DFT results

1. NiCp(NO) adsorbed on Al/Ni-terminated NiAl(110) precovered with 2.1 CH3CH(CH2)CH3 per nm², simulation cell of 0.94 nm² in the surface plane: rev-vdW-DF2 longest C-C bond length in the adsorbate 1.44 Å, length of the Ni–N bond in the adsorbed state 1.85 Å, length of the N–O bond in the adsorbed state 1.43 Å